Simulation summary

1. LuNbSe₄, 2D sheet: GGA-PBE lattice constant a 3.706 Å, lattice constant b 6.632 Å, mean distance to the nearest neighbour 2.637 Å, height between the outermost atoms 3.218 Å, shortest distance from Se to its first shell of neighbours 2.593 Å, longest distance from Se to its first shell of neighbours 2.791 Å
2. Sr₂ZrNbO₆ (P4/mmm): GGA-PBEsol volume 14 Å³ per atom
3. Fe₉MnPtPd (Pm): PET-OMat-S (machine-learned potential) formation energy 0.0 eV per atom
4. TiSiO₄ (Pmma), lattice parameters set to SnSiO₄ values: r²SCAN mean distance to the nearest neighbour 1.720 Å, mean distance from the Ti site to its 4 nearest neighbours 1.851 Å
5. TiTaAl6 (P4/mmm): r²SCAN density of states within about 0.2 eV of the Fermi level 0.260 states/eV per atom
6. TiInN₂ (P4/mmm), lattice parameters set to HfTiN₂ values: RPBE density of states at the Fermi level 0.412 states/eV per atom, mean Fermi velocity 4.520 10⁵ m/s
7. Bi₃TiAl₂O₉ (P4/mmm): GGA-PBEsol calculated band gap 0.0 eV
8. Ca3Zr2O7 (I4/mmm): GGA-PBEsol (remark: doubtful: it includes the strain energy of another functional's geometry) formation energy -3.2 eV per atom